Simulation summary

optB88-vdW//r²SCAN+rVV10 gives H2O adsorbed on a full inhibitor layer of 3-hexyne (bound by hexyne → C6H9* + ½ H2; 3.4 per nm²) on bare W(110) (1.48 nm² cell) (remark: r2SCAN+rVV10 missed its lab check on layers' densities and losses) a molecular adsorption energy (negative if bound) of -0.26 eV.